First-principles data

NbN (P-6m2), V_N–Cl complex, Cl next to 6 Nb and 8 N
functional: r²SCAN+rVV10 on rescaled r²SCAN geometries
remark: not checked against measurements; the small cell strains the interstitial, raising its energy
binding energy of interstitial Cl to the vacancy (positive if they attract, without zero-point energy): 8.45 eV
binding energy of interstitial Cl to the vacancy (positive if they attract, with zero-point energy from r2SCAN): 8.45 eV